r2SCAN+rVV10 predicts that a short-circuited Cr(001)/BaTiO₃(001)/Cr(001) capacitor with a tetragonal P4mm film (16 cation planes thick, ending in TiO2 below and BaO above, bcc Cr strained to fit the film, single domain, polarized away from the top interface, reached by spontaneous reversal from the opposite polarity) (remark: not checked against measurements; carriers spilled into the film in r2SCAN+rVV10, so barriers and fields reflect a pinned band edge, not the interface) has an out-of-plane electric field in the film (negative if it opposes the polarization) of 1.7 MV/cm.

RPBE on r2SCAN+rVV10 geometries predicts that a PbTiO₃(001) thin-film capacitor (polar tetragonal P4mm phase) with Co-terminated CoAl(001) electrodes at zero bias (short circuit) (abrupt interfaces, CsCl-type CoAl strained to match a single-domain, PbO-terminated film of 17 cation planes) (remark: not checked against measurements; sensitive to spin; carriers spilled into the film in r2SCAN+rVV10, so barriers and fields reflect a pinned band edge, not the interface) has an out-of-plane electric field in the film (negative if it opposes the polarization) of -2.3 MV/cm.